Simulation summary

Formula & Symmetry & Theory & Result \\
\hline
Mg$_3$AgIn$_4$ & C2/m & r²SCAN & unscreened Drude plasma frequency ħω_p 7.05 eV; lowest unscreened intraband plasma energy over electric-field directions 6.42 eV; lowest plasmon energy 10.70 eV; localised surface plasmon Q factor (−ε$_1$/ε$_2$) for 633 nm light 1.7; absorptance averaged over the solar spectrum in the opaque limit 15 %; visible transmittance T$_{vis}$ at a film thickness of 10 nm 18 % \\
La$_4$RhSb & C2/c & r²SCAN & unscreened Drude plasma frequency ħω_p 1.75 eV; lowest unscreened intraband plasma energy over electric-field directions 1.55 eV; lowest plasmon energy 9.72 eV; localised surface plasmon Q factor (−ε$_1$/ε$_2$) for 633 nm light 0.08; absorptance averaged over the solar spectrum in the opaque limit 45 %; visible transmittance T$_{vis}$ at a film thickness of 10 nm 33 % \\
Ag$_2$PbPdBr$_8$ & P2/m & r2SCAN+rVV10 & unscreened Drude plasma frequency ħω_p 1.15 eV; lowest unscreened intraband plasma energy over electric-field directions 0.51 eV; lowest plasmon energy 2.20 eV; width of the transparent region above the plasmon frequency 0.00 eV; absorptance averaged over the solar spectrum in the opaque limit 68 %; visible transmittance T$_{vis}$ at a film thickness of 10 nm 70 % \\
La$_3$NiC$_4$ & C2/m & r²SCAN & unscreened Drude plasma frequency ħω_p 3.23 eV; lowest unscreened intraband plasma energy over electric-field directions 2.68 eV; lowest plasmon energy 13.12 eV; localised surface plasmon Q factor (−ε$_1$/ε$_2$) for 633 nm light 0.46; absorptance averaged over the solar spectrum in the opaque limit 47 %; visible transmittance T$_{vis}$ at a film thickness of 10 nm 47 % \\